## amorphous HfO2 with 6.7 × 10¹⁴ F atoms/cm², tricarbonyl(trimethylenemethane)ruthenium adsorbed on a full inhibitor layer of aniline (bound by aniline → aniline*; 3.3 per nm²), less one molecule per cell,, 1.19 nm² periodic slab model
transition-state theory on optB88-vdW//r²SCAN+rVV10 results
remark: not checked against measurements; one patch of a glass that a learned potential made; the slab has a lower form; with estimated vibrations
Arrhenius activation energy of molecular desorption (250 °C): 0.84 eV
log10 of the rate constant of molecular desorption in s⁻¹ (150 °C): 7.5
log10 of the rate constant of molecular desorption in s⁻¹ (250 °C): 9.4
log10 of the rate constant of molecular desorption in s⁻¹ (350 °C): 10.7